Computed values

the study of a defect (r2SCAN+rVV10, against HSE06's band edges, with one trapped carrier's self-interaction removed) predicts that K_Ba in ordered Ba2PtHf0.5Ti0.5O6 (space group #160) has a defect formation energy at mid-gap under the most favorable growth conditions of -0.62 eV.
HSE06 predicts that ScHf4TaO12 (space group #4) has a crystallographic density Dx of 9.22 g/cm³ and an energy relative to the most stable decomposition products of 15 meV per atom.
HSE06 gives sodium selenate (space group #70) a theoretical energy band gap of 5.67 eV.
r2SCAN gives SrCa2Al2N4 (space group #9) a theoretical Eg (direct) of 2.81 eV.
r2SCAN+rVV10 gives Ga8O11F2 (space group #12) a mean atomic volume of 11.6 Å³ per atom.
r2SCAN+rVV10 gives AcO (space group #160) a formation energy from the elements of -3.02 eV/atom.
r2SCAN gives erbium pentaphosphate (space group #62) an elastic shear modulus of 38 GPa and an elastic modulus (E) of 97 GPa.
r2SCAN+rVV10 gives Sn4TeS3 (space group Pm) an elastic shear modulus of 20 GPa and an elastic modulus (E) of 50 GPa.